We ran r2SCAN on CdTe (110) covered by W and found that its energy per unit interface area is 2.09 J/m^2.
When cubic TlBr (100) on a sulvanite-type Cu3VSe4 (100) substrate is calculated with r2SCAN+rVV10, the smallest cross-interface atomic separation is 2.37 angstrom.
When the Al0.5625Ga0.4375Sb/GaAs0.0625Sb0.9375 heterojunction, pseudomorphic on GaAs0.0625Sb0.9375(001) is calculated with HSE06+SOC, the CBO (GaAs0.0625Sb0.9375 − Al0.5625Ga0.4375Sb) is -0.457 eV, the VBO (Al0.5625Ga0.4375Sb − GaAs0.0625Sb0.9375) is -0.202 eV, the computed band gap of Al0.5625Ga0.4375Sb is 1.22 eV and the computed band gap of GaAs0.0625Sb0.9375 is 0.561 eV.
We ran r2SCAN+rVV10 on bcc Na (100) on a CsCl-type NdCd (110) substrate, fit 2 and found that its separation work is 0.797 J/m^2, its smallest cross-interface atomic separation is 3.10 angstrom and its contact potential difference (CPD) is -0.857 eV.
We ran r2SCAN+rVV10 with HSE06 band edges on Cmcm NaAlF4(010) on R-3m YOF(01-12) and found that its VBO (NaAlF4 − YOF) is -2.16 eV and its CBO (NaAlF4 − YOF) is 0.475 eV.
When monoclinic Cu2GeS3 (010) on top of cubic Si (100), fit 2 is calculated with r2SCAN+rVV10 with HSE06 band edges, the VBO (Cu2GeS3 − Si) is -0.0312 eV and the CBO (Cu2GeS3 − Si) is 0.0831 eV.
We ran r2SCAN+rVV10 with HSE06 band edges on P63/mmc Mo2GaC(0001) on Fm-3m HfO2(111) (remark: this method failed a lab check: a barrier's change between two metals on one substrate) and found that its barrier height Φ_Bn is 2.21 eV and its barrier height Φ_Bp is 3.22 eV.
We ran r2SCAN+rVV10 on rhombohedral Ca2AsI (10-14) on a cubic InP (110) substrate and found that its separation work is 0.809 J/m^2, its smallest cross-interface atomic separation is 2.78 angstrom and its interfacial dipole is -1.39 eV.
We ran r2SCAN+rVV10 on the baddeleyite-structured HfO2 (111)–AgMg (110) interface and found that its separation between the metal and substrate slabs is 1.71 angstrom.
When cubic TiRu (110) on a tetragonal ZrO2 (100) substrate is calculated with r2SCAN+rVV10, the smallest cross-interface atomic separation is 2.05 angstrom and the interfacial dipole is 1.89 eV.
When fcc Pd (111) on a 1T-PdTe2 (0001) substrate is calculated with r2SCAN+rVV10, the separation work is 2.31 J/m^2, the smallest cross-interface atomic separation is 2.51 angstrom and the contact potential difference (CPD) is 0.499 eV.
We ran r2SCAN+rVV10 on rhombohedral Sb2Te3 (0001) on a tetragonal ZnP2 (001) substrate and found that its separation work is 0.361 J/m^2, its smallest cross-interface atomic separation is 2.82 angstrom and its interfacial dipole is -0.200 eV.
We ran r2SCAN+rVV10 on I-42d MgSiAs2(001) on I4/mmm Ba4As2O(001) and found that its separation work is 1.02 J/m^2, its smallest cross-interface atomic separation is 2.42 angstrom and its interfacial dipole is 1.16 eV.
We ran r2SCAN+rVV10 on cubic GaAs (110) on a cubic Rb2S (110) substrate and found that its separation work is 0.637 J/m^2, its smallest cross-interface atomic separation is 2.32 angstrom and its interfacial dipole is 3.02 eV.
When P63/mmc InGaO3(11-20) on F-43m BeTe(110) is calculated with r2SCAN+rVV10 with HSE06 band edges, the VBO (InGaO3 − BeTe) is -3.40 eV and the CBO (InGaO3 − BeTe) is -2.49 eV.
We ran r2SCAN with HSE06 band edges on TaZr/a-HfO2 (remark: a learned potential made the glass; doubtful) and found that its barrier height Φ_Bp is 4.31 eV.
When orthorhombic BaAg2 (011) on a tetragonal AgAlSe2 (101) substrate is calculated with r2SCAN+rVV10, the smallest cross-interface atomic separation is 2.65 angstrom and the interfacial dipole is -2.00 eV.
When pyrochlore Lu2Sn2O7 (110) on top of cubic CsAu (110) is calculated with r2SCAN+rVV10 with HSE06 band edges, the VBO (Lu2Sn2O7 − CsAu) is -2.75 eV and the CBO (Lu2Sn2O7 − CsAu) is 0.629 eV.
We ran r2SCAN+rVV10 with HSE06 band edges on a C15 YRh2 (100)/cubic Cs2PtCl6 (100) stack, fit 2 (remark: this method failed a lab check: a barrier's change between two metals on one substrate) and found that its barrier height Φ_Bn is 1.04 eV and its barrier height Φ_Bp is 2.11 eV.
When an a-Hf0.8Si0.2O2/GaN stack is calculated with r2SCAN (remark: a learned potential made the glass), the insulator density is 7.29 g/cm³ and the relative permittivity of the insulating film at optical frequencies is 3.51.
We ran r2SCAN+rVV10 on fcc Ag (111) on a tetragonal Ca4As2O (001) substrate, fit 2 and found that its smallest cross-interface atomic separation is 2.77 angstrom and its interfacial dipole is 1.96 eV.
When Pnnm Pd2B(110) on P63mc CdSe(10-10) is calculated with r2SCAN+rVV10, the smallest cross-interface atomic separation is 2.48 angstrom and the interfacial dipole is -0.691 eV.
We ran r2SCAN+rVV10 with HSE06 band edges on P-4m2 AlInP2(112) [zincblende (110)] on Fd-3m Mg2GeO4(110) and found that its VBO (AlInP2 − Mg2GeO4) is 2.52 eV and its CBO (AlInP2 − Mg2GeO4) is -0.539 eV.
We ran HSE06+SOC on Al0.375Ga0.625P/AlAs0.625P0.375 on AlP(110) and found that its CBO (AlAs0.625P0.375 − Al0.375Ga0.625P) is -0.372 eV, its VBO (Al0.375Ga0.625P − AlAs0.625P0.375) is -0.141 eV, its computed band gap of Al0.375Ga0.625P is 2.23 eV and its computed band gap of AlAs0.625P0.375 is 1.71 eV.